First-principles data

Q: What does DFT (PBEsol) give for zinc-blende GaP in F-43m?
A: The phosphorus–gallium distance for the 4 closest gallium neighbors is 2.37 Å and the force constant k of the P–Ga stretch (4 nearest Ga atoms) is 6.5 eV/Å².